orthorhombic IrPtSi (No. 62), (211) facet; r²SCAN; surface energy: 2.39 J/m2
LaBO3 (Pnma), (011) surface; r2SCAN+rVV10; surface energy: 1.14 J/m2
Al3BC (P63/mmc), (11-20) surface; r2SCAN+rVV10; surface energy: 2.30 J/m2
C15 LaPt₂, (100) facet; GGA-PBE; surface energy: 1.17 J/m2
BaCuP (P63/mmc), (11-22) surface; r2SCAN+rVV10; surface energy: 0.91 J/m2
cubic La₂PdZn (No. 225), (110) facet; r²SCAN; surface energy: 0.75 J/m2
hexagonal YRh₃B₂ (No. 191), (112̄1) facet; r2SCAN+rVV10; surface energy: 2.23 J/m2
orthorhombic TaO(AsO₄) (No. 19), (010) facet; r²SCAN; surface energy: 1.15 J/m2
tetragonal PrRhGe₃ (No. 107), (100) facet; r²SCAN; surface energy: 1.01 J/m2
rhombohedral CeThN₂ (No. 166), (101̄7) facet; GGA-PBE; surface energy: 1.28 J/m2
CsCl-type YRh, (211) facet; GGA-PBE; surface energy: 1.37 J/m2
Na2Cd3Cl8 (R-3m), (0001) surface; r2SCAN+rVV10; surface energy: 0.27 J/m2
Hf9Pb3C7 (P3m1), (0001) surface; r2SCAN+rVV10; surface energy: 0.24 J/m2
tetragonal SrPt₂Ge₂ (No. 139), (001) facet; GGA-PBE; surface energy: 0.84 J/m2
tetragonal CaW₂Al₄ (No. 139), (101) facet; r²SCAN; surface energy: 1.76 J/m2
monoclinic Cs₂CuHS₂ (No. 11), (001) facet, another cut; r2SCAN+rVV10; surface energy: 0.16 J/m2
GeIrS (Pca21), (110) surface; r2SCAN+rVV10; surface energy: 1.07 J/m2
triclinic ZnMo₃S₄ (No. 1), (100) facet; r2SCAN+rVV10; surface energy: 0.57 J/m2
CsPt2Cd (P63/mmc), (0001) surface, another cut; GGA-PBE; surface energy: 0.41 J/m2
trigonal LiRaPt₂Al₂ (No. 164), (0001) facet, another cut; r2SCAN+rVV10; surface energy: 1.05 J/m2
orthorhombic Cs₂YbI₂Br₂ (No. 65), (131) facet; r2SCAN+rVV10 (remark: may be polar); surface energy: 0.36 J/m2
cubic BaRu₃C (No. 221), (100) facet, another cut; r²SCAN; surface energy: 1.04 J/m2
tetragonal LaIrSi₃ (No. 107), (112) facet; r²SCAN; surface energy: 1.38 J/m2
tetragonal Th₂Sn (No. 140), (101) facet; GGA-PBE; surface energy: 1.15 J/m2